DFT results

- otherwise hydrogen-terminated Si(110) surface, band of the Si-H stretch of SiH bonded to Ge and two Si (one mode per cell) at the reacting site after the step SiH2Cl* → SiH* + HCl(g) (at two bonded surface atoms (Ge-SiH2Cl and Ge-H)), 1.3 nm² surface cell: r2SCAN+rVV10 (remark: not checked against measurements; this method's intensities are noisy on Si and Ge, and weak ones by twofold or more; the product may have lower forms) infrared intensity (per cell, field normal to the surface) 8.8 km/mol